Computed values

Calculations on PdO2F2 (#2) (at 1 GPa) with HSE06+D3 yield a computed electronic band gap of 2.32 eV.
Calculations on Cr2NiAu (P4/mmm) with HSE06 yield a computed electronic band gap of 0.00 eV.
Calculations on In2Ti2O7 (C2/m) (+2% biaxial strain in the (001) plane, other dimensions held) with B1WC yield a computed electronic band gap of 4.37 eV.
Calculations on Zr4GeCdC2 (#187) with HSE06 yield a computed electronic band gap of 0.00 eV.